With HSE06 hybrid DFT, we obtain for LuGe2 (lutetium germanide) (space group #63) (remark: not checked against measurements) a ballistic conductance per unit area across the (001) plane of 0.718 ×10¹⁵ S/m², a ballistic conductance per unit area across the (100) plane of 0.610 ×10¹⁵ S/m², a ballistic conductance per unit area across the (010) plane of 0.387 ×10¹⁵ S/m², a ballistic conductance per unit area across the (110) plane of 0.603 ×10¹⁵ S/m², a ballistic conductance per unit area across the (101) plane of 0.642 ×10¹⁵ S/m² and a ballistic conductance per unit area across the (011) plane of 0.708 ×10¹⁵ S/m².
With RPBE, we obtain for Hf2Ni2Sn intermetallic (space group #127) (remark: not checked against measurements; the lattice has imaginary phonons at 295 K in one or more functionals) a ballistic conductance per unit area across the (001) plane of 0.675 ×10¹⁵ S/m², a ballistic conductance per unit area across the (100) plane of 0.262 ×10¹⁵ S/m², a ballistic conductance per unit area across the (110) plane of 0.253 ×10¹⁵ S/m², a ballistic conductance per unit area across the (101) plane of 0.626 ×10¹⁵ S/m², a ballistic conductance per unit area across the (111) plane of 0.588 ×10¹⁵ S/m² and a ⟨G/A⟩ in the ballistic limit, averaged over all plane normals of 0.431 ×10¹⁵ S/m².
Calculations on Li2AgIn (space group F-43m) (r2SCAN structure) with r2SCAN meta-GGA yield a ballistic conductance per unit area across the (001) plane of 0.775 ×10¹⁵ S/m², a ballistic conductance per unit area across the (110) plane of 0.752 ×10¹⁵ S/m² and a ballistic conductance per unit area across the (111) plane of 0.776 ×10¹⁵ S/m².
Calculations on YNi2Si2 (space group I4/mmm) with LAK (remark: not checked against measurements) yield a ballistic conductance per unit area across the (001) plane of 0.773 ×10¹⁵ S/m², a ballistic conductance per unit area across the (100) plane of 0.671 ×10¹⁵ S/m², a ballistic conductance per unit area across the (110) plane of 0.638 ×10¹⁵ S/m², a ballistic conductance per unit area across the (101) plane of 0.712 ×10¹⁵ S/m², a ballistic conductance per unit area across the (111) plane of 0.666 ×10¹⁵ S/m² and a ⟨G/A⟩ in the ballistic limit, averaged over all plane normals of 0.720 ×10¹⁵ S/m².
Calculations on W2CoB2 (tungsten cobalt boride) (space group #71) with DFT (PBEsol) (remark: not checked against measurements) yield a ballistic conductance per unit area across the (001) plane of 0.558 ×10¹⁵ S/m², a ballistic conductance per unit area across the (100) plane of 0.717 ×10¹⁵ S/m², a ballistic conductance per unit area across the (010) plane of 0.805 ×10¹⁵ S/m², a ballistic conductance per unit area across the (110) plane of 0.738 ×10¹⁵ S/m², a ballistic conductance per unit area across the (101) plane of 0.694 ×10¹⁵ S/m² and a ballistic conductance per unit area across the (011) plane of 0.745 ×10¹⁵ S/m².
Calculations on LuAlSi (lutetium aluminum silicide) (space group #63) (r2SCAN-optimized geometry with lattice parameters a < c < b) with HSE06 hybrid DFT yield a ballistic conductance per unit area across the (111) plane of 0.455 ×10¹⁵ S/m².
With DFT (PBEsol), we obtain for SSb3Zr5 (space group #193) (relaxed using the r2SCAN functional) a ballistic conductance per unit area across the (0001) plane of 0.408 ×10¹⁵ S/m², a ballistic conductance per unit area across the (10-10) plane of 0.254 ×10¹⁵ S/m², a ballistic conductance per unit area across the (11-20) plane of 0.260 ×10¹⁵ S/m² and a ballistic conductance per unit area across the (10-11) plane of 0.366 ×10¹⁵ S/m².
Calculations on TiCuSi (titanium copper silicide) (space group #62) (after r2SCAN structural relaxation, unit cell with b < a < c) with DFT (PBEsol) yield a ballistic conductance per unit area across the (001) plane of 0.337 ×10¹⁵ S/m², a ballistic conductance per unit area across the (100) plane of 0.517 ×10¹⁵ S/m², a ballistic conductance per unit area across the (010) plane of 0.345 ×10¹⁵ S/m², a ballistic conductance per unit area across the (110) plane of 0.388 ×10¹⁵ S/m², a ballistic conductance per unit area across the (101) plane of 0.467 ×10¹⁵ S/m² and a ballistic conductance per unit area across the (011) plane of 0.348 ×10¹⁵ S/m².
Calculations on LiIr intermetallic (space group #187) with r2SCAN + spin-orbit coupling (remark: not checked against measurements) yield a ballistic conductance per unit area across the (0001) plane of 0.0984 ×10¹⁵ S/m², a ballistic conductance per unit area across the (10-10) plane of 0.935 ×10¹⁵ S/m², a ballistic conductance per unit area across the (11-20) plane of 0.953 ×10¹⁵ S/m², a ballistic conductance per unit area across the (10-11) plane of 0.829 ×10¹⁵ S/m² and a ⟨G/A⟩ in the ballistic limit, averaged over all plane normals of 0.746 ×10¹⁵ S/m².
With HSE06 hybrid DFT, we obtain for CaPtSb (calcium platinum antimonide) (space group #62) (after r2SCAN structural relaxation, unit cell with b < a < c) a ballistic conductance per unit area across the (111) plane of 0.438 ×10¹⁵ S/m².
Calculations on michenerite (BiPdTe) (relaxed using the r2SCAN functional) with LAK (remark: without dispersion, so weakly bound layers or chains may lie too far apart) yield a ballistic conductance per unit area across the (001) plane of 0.357 ×10¹⁵ S/m², a ballistic conductance per unit area across the (110) plane of 0.332 ×10¹⁵ S/m² and a ballistic conductance per unit area across the (111) plane of 0.336 ×10¹⁵ S/m².
Calculations on FeSi-type AlPd with LAK (remark: not checked against measurements) yield a ballistic conductance per unit area across the (001) plane of 0.417 ×10¹⁵ S/m², a ballistic conductance per unit area across the (110) plane of 0.405 ×10¹⁵ S/m², a ballistic conductance per unit area across the (111) plane of 0.420 ×10¹⁵ S/m² and a ⟨G/A⟩ in the ballistic limit, averaged over all plane normals of 0.415 ×10¹⁵ S/m².